Computed values

Formula & Space group & Case & Functional & Remark & Result \\
\hline
oxygen vacancy (V_O) close to the interface between amorphous HfO2 and amorphous InGaZnO4 & - & 0.5 Å into the amorphous InGaZnO4 from interface 2, total charge 0, reaction: the O vacancy + H2 → 2 H on its cations & r²SCAN+rVV10 & one path at one site in one model; the H2 is bound to the site; not checked against measurements & transition-state energy relative to the isolated neutral site and gas-phase H2 1.06 eV; final-state energy on the reaction path, measured from the unreacted neutral site and isolated H2 0.45 eV \\
dissociative ionization of gas-phase MoCl3(NH2) by electron impact to give MoCl2(NH2)⁺ + Cl + 2e⁻ & - & - & B2GP-PLYP-D3(BJ)//ωB97X-D3(BJ) & not checked against measurements & 0 K thermochemical threshold energy 11.63 eV \\
dissociative electron attachment to gas-phase SnOF2 yielding SnOF⁻ + F & - & - & CCSD(T)//ωB97X-D3(BJ) & not checked against measurements & 0 K thermochemical threshold energy 0.67 eV \\
Al3Li(111) (L1_2, Cu3Au prototype) with one O* adsorbate per cell & - & 111 Å² surface cell & r²SCAN & not checked against measurements & fraction of reflected electrons with conserved in-plane wavevector 0.75; fraction of electron reflection that is interband 0.37 \\
near-interface N dangling bond back-bonded to three Ga for Si3N4 on polar GaN faces & - & 0.9 Å into the GaN from interface 2, the N face, (000-1), of GaN against Si3N4, total charge 0, reaction: N• + H2 → N-H + H & r²SCAN+rVV10 & one path at one site in one model; the released atom ends up bonded, not free; an end point may not be fully relaxed; not checked against measurements & initial-state energy on the reaction path, measured from the bare neutral dangling bond and isolated H2 -0.02 eV; ΔE_TS vs. DB⁰ + H2(g) 0.24 eV; final-state energy, E_FS, with the bare neutral dangling bond and H2 in the gas phase as the energy zero -0.62 eV; ΔE of reaction, isolated reactants to isolated products -0.21 eV \\
Mo4 cluster adsorbed on clean alpha-Al2O3(0001) & - & lowest form found, unreacted with the surface & rev-vdW-DF2 & the same calculation in r2SCAN+rVV10 missed its lab check & energy gain per atom on clustering of isolated adatoms (positive if clustering is favorable) 2.62 eV; dissociation energy for loss of one atom as an isolated adatom 3.26 eV; E/atom above the bulk metal 2.56 eV; mean adsorption energy per atom relative to free atoms (positive = exothermic) 4.20 eV; splitting energy into 2-atom + 2-atom adsorbed clusters 3.11 eV \\
amorphous HfF4 & - & reaction HfBr3* + F* + SiBr4(g) → HfBr4* + SiFBr3(g) at a top Hf atom (originally bonded to 6 F), 1.39 nm² cell & ωB97M-V//r²SCAN+rVV10 & not checked against measurements; a state may be metastable; one site of one small amorphous model & reaction energy of ligand uptake 0.34 eV \\
β-silicon nitride & - & Rh interstitial, net spin 2 μB at charge +1 and 1 μB at charge 0 & r²SCAN & such values missed their lab check & Franck–Condon shift d_FC in charge state +1, from the geometry of charge state 0 1.12 eV; electron–phonon coupling strength (Huang–Rhys factor) in charge state +1, from the geometry of charge state 0 41; effective phonon frequency ħΩ for charge state +1 in the +1/0 configuration coordinate diagram 23 meV; Franck–Condon shift d_FC in charge state 0, from the geometry of charge state +1 0.81 eV; electron–phonon coupling strength (Huang–Rhys factor) in charge state 0, from the geometry of charge state +1 31; effective phonon frequency ħΩ for charge state 0 in the +1/0 configuration coordinate diagram 20 meV \\
zinc-blende silicon carbide & - & Ta interstitial, with the pure elements as reservoirs & r²SCAN with HSE06 band edges & a lower state may be missing; an unsure finite-size correction; not checked against measurements & formation energy with the Fermi level at midgap 9.41 eV; most stable charge state with the Fermi level at midgap 3 e \\
CoSi & P213 & (310) surface, outer planes as cut: Co/Si/Si/Co at depths of 0.0/0.1/0.3/0.5 Å & RPBE//rev-vdW-DF2 & not checked against measurements & surface energy 1.81 J/m² \\
α-cristobalite SiO2(101) surface with 4.9 single silanol groups per nm² & - & band of the O-H stretch of hydrogen-bonded OH bonded to Si (one mode per cell) at the reacting site after the step O-HfCl3* + H2O → O-HfCl2(OH)* + HCl (earlier: HfCl4 binds at O-H and loses Cl as HCl), 1.6 nm² cell & rev-vdW-DF2 & not checked against measurements; the product may have lower forms & absolute IR intensity A per cell (E-field perpendicular to the surface) 260 km/mol \\
amorphous SiOₓ with x = 1.75 (modelled as Si40O70) & - & reaction Si-O + HF → Si-F + H-O of one molecule with one Si-O bond, at one 1.63 Å bond picked as typical, with the attacked Si bonded to 3 O and 1 Si, and the leaving O to 2 Si at an angle of 147° to the bond & PBE0-D3(BJ) on r²SCAN+rVV10 geometries & barely checked against measurements; the glass is a bond-switching model; probably about 0.2 eV too low, to judge by coupled cluster on molecules; the attacked bond doesn't fully break & barrier height ΔE‡ relative to the infinitely separated molecule and glass 1.33 eV; E_a (from the molecule's lowest state next to the bond) 1.58 eV \\